Calculated properties

monoclinic V$_{2}$NbTaO$_{10}$ (Pm, #6), +1.2% (100) biaxial strain | r2SCAN | theoretical energy gap 1.96 eV
ordered InSe$_{0.5}$S$_{0.5}$, ultrathin sheet | PBE+D3 | theoretical energy gap 1.54 eV
CdZnO2 (R3m) | RPBE (remark: doubtful: the gap is so narrow that the bands may be crossed or inverted) | theoretical energy gap 0.09 eV
tetragonal SnPb$_{3}$S$_{4}$ (P4mm, #99) | LDA | theoretical energy gap 0.31 eV